Simulation summary

We ran r²SCAN+rVV10 on a Rh-on-Mo substitution in 2H-MoS2 (space group P63/mmc) (remark: this charge state isn't settled) and found that its shortest Rh–S bond length, q = +1 is 2.33 Å and its Rh dopant offset from the lattice site at q = +1 is 0.26 Å. We ran r²SCAN+rVV10 on a wurtzite ZnO (11-20) slab model (space group P63mc, 10 cation layers, no substrate) (with 3 adsorbed HF per face in a 29 Å² surface unit cell) (remark: not checked against measurements) and found that its mean surface M–(μ_3-OH) distance is 2.02 Å, its average q_Bader of surface OH bound to 3 cations is -0.62 e, its mean cation–H2O bond distance for 1-fold coordinated H2O at the surface is 1.97 Å and its average net charge from Bader analysis of surface H2O coordinated to 1 metal center is 0.09 e.